Simulation summary

- Cs2AgF6 in I4/mmm: r2SCAN reaction energy for F2 evolution 1.58 eV per molecule, mass loss as F2 in the first decomposition step 3.9 %
- CaAgF5 in P-1, species: F2, floor: F2 1.2: HSE06 (remark: the crystal is unstable) reaction energy for F2 evolution 0.15 eV per molecule